DFT results

crystal, system, method, remark, result
N vacancy near the interface of SiO₂ on the polar faces of GaN, "d = 1.3 Å from interface 1 into GaN, (0001) Ga-face of GaN abutting SiO₂, NN: 4 Ga", r2SCAN meta-GGA, one site in one model; one charge is only metastable; the same calculation in HSE06 missed its lab check, "Et − Ev (-2/-3), GaN 3.56 eV"
Ga vacancy near the interface of Al2O3 on GaN(0001), "d = 4.2 Å from interface 2 into GaN, (0001̄) N-face of GaN abutting Al₂O₃, NN: 4 N", TASK, one site in one model; a metastable level in HSE06; the defect moves or rebonds away from this site; includes a wider rearrangement of the stack; not converged with the cell's size; the same calculation in HSE06 missed its lab check, "Et − Ev (+3/+2), GaN 0.71 eV"
"H_i near the Si₃N₄/GaN interface, both polar faces of GaN", "5.4 Å into the GaN from interface 2, the N face, (000-1), of GaN against Si3N4, bonded to 1 Ga + 1 N at charge +1, bonded to 3 Ga at charge -1", r2SCAN meta-GGA, "one site in one model; a metastable level in HSE06; the H stays a proton, with its electrons on the stack's own atoms; the same calculation in HSE06 missed its lab check", "Et − Ev (0/-1), GaN 1.41 eV"